Cd2HgS2Te in Imm2, No. 44 | DFT (PBEsol) | compression modulus 53 GPa